{"formula": "CaSiO2(OH)2", "sg": "Cc", "lab value": "CaSiO2(OH)2 (suolunite, Fdd2): density = 2.683 g/cm³", "xc": "r2SCAN+rVV10", "mass per unit volume [g/cm3]": 2.89, "E_hull (compound itself excluded from the hull) [meV atom⁻¹]": -1, "cohesive energy per atom [eV/atom]": 5.37}
{"formula": "BaLuAuSe₃", "sg": "#63", "xc": "HSE", "calculated electronic band gap [eV]": 2.0}
{"formula": "Pb2HfTiO6", "sg": "R3m", "xc": "HSE", "formation enthalpy [eV/atom]": -2.5}
{"formula": "lithium hexahydroxyplatinate (Li₂Pt(OH)₆)", "sg": "#147", "xc": "r2SCAN+D4", "mass per unit volume [g/cm3]": 4.70, "E_hull (compound itself excluded from the hull) [meV atom⁻¹]": -2}
{"formula": "Li₈MgGe", "sg": "#166", "case": "spin polarisation off", "xc": "GGA-PBE", "mass per unit volume [g/cm3]": 1.43, "cohesive energy per atom [eV/atom]": 1.96, "density of states at the Fermi level [per eV per atom]": 0.30}
{"formula": "IrSeBr", "sg": "F-43m", "xc": "r2SCAN+D4", "formation enthalpy [eV/atom]": -0.3}
{"formula": "rubidium hexafluorotitanate(IV) (Rb₂TiF₆)", "sg": "#186", "lab value": "Rb2TiF6 (P-3m1): density = 3.6 g/cm³", "xc": "r²SCAN", "mass per unit volume [g/cm3]": 3.69, "E_hull (compound itself excluded from the hull) [meV atom⁻¹]": 8, "cohesive energy per atom [eV/atom]": 4.80}
{"formula": "NaAu₂P", "sg": "#129", "xc": "HSEsol", "net magnetization [μ_B/atom]": 0.0}
{"formula": "Zr₂VRe₃", "sg": "#194", "xc": "r²SCAN", "atomic volume [Å³/atom]": 17}
{"formula": "CaRh2Si2", "sg": "I4/mmm", "xc": "r²SCAN", "mass per unit volume [g/cm3]": 6.05, "E_hull (compound itself excluded from the hull) [meV atom⁻¹]": -117, "density of states at the Fermi level [per eV per atom]": 0.28}
{"formula": "lanthanum orthotantalate (LaTaO₄)", "sg": "#88", "xc": "HSE", "calculated E_g^dir [eV]": 6.53}
{"formula": "TiV(BO₃)₂", "sg": "#148", "xc": "r2SCAN+U", "mass per unit volume [g/cm3]": 3.89}
{"formula": "ordered ThSe₀.₅S₁.₅", "sg": "#26", "xc": "rev-vdW-DF2", "atomic volume [Å³/atom]": 23}
{"formula": "RaBaBr₄", "sg": "#11", "xc": "r2SCAN+rVV10", "atomic volume [Å³/atom]": 35}
{"formula": "CaLaH₅", "sg": "#156", "xc": "r2SCANh", "calculated electronic band gap [eV]": 0.9}
{"formula": "CuNi₃O₄", "sg": "#221", "xc": "r2SCAN+U", "formation enthalpy [eV/atom]": -1.1}
{"formula": "LiTlSe2", "sg": "P-4m2", "xc": "r²SCAN", "atomic volume [Å³/atom]": 27}
{"formula": "Li₃ZnAlS₄", "sg": "#4", "xc": "r2SCANh", "formation enthalpy [eV/atom]": -1.4}
{"formula": "Cs2NaBr3", "sg": "Pmmm", "xc": "G0W0 from r2SCAN", "calculated E_g,dir − E_g (G0W0, no excitonic effects) [eV]": 0.01}
{"formula": "As₂SeS₂", "sg": "#15", "xc": "HSE", "calculated E_g^dir [eV]": 1.33}
{"formula": "oxovanadium(IV) hydroxide (VO(OH)₂)", "sg": "#15", "xc": "r2SCAN+U+rVV10", "remark": "the magnetic order is undecided", "net magnetization [μ_B/atom]": 0.2}
{"formula": "linnaeite (cobalt(II,III) sulfide)", "case": "double counting: fixed, kelvin: 600", "xc": "PBEsol+DMFT at 600 K with a fixed double counting, paramagnetic", "ratio of the DMFT effective mass to the band mass": 2.2, "largest persistent on-site moment along one axis in the paramagnetic DMFT solution [Bohr magnetons]": 1.2}
{"formula": "Re2MnNiSi2", "sg": "Ama2", "xc": "r²SCAN", "mass per unit volume [g/cm3]": 12.67, "cohesive energy per atom [eV/atom]": 5.59, "density of states at the Fermi level [per eV per atom]": 0.64}
{"formula": "BaIrSb", "sg": "I41md", "case": "no spin", "xc": "r²SCAN", "calculated electronic band gap [eV]": 0.0}